DFT results

HfO2 [Pca21], Ta on Hf's site, charge -2, spin 1/2, about C1 symmetry, nucleus: Hf with 7 O at 2.07 to 2.21 Å, 3.51 Å from the atom with the most spin by DFT-HSE06 (remark: hardly checked against measurements for such a metal; this charge is never the stable one; the electron may be partly the host's own; the isotropic part lacks core polarization) => ¹⁷⁷Hf principal hyperfine coupling constant (smallest in magnitude) 6.04 MHz, ¹⁷⁷Hf principal hyperfine coupling constant (middle by magnitude) 6.62 MHz, ¹⁷⁷Hf principal hyperfine coupling constant (largest in magnitude) 7.09 MHz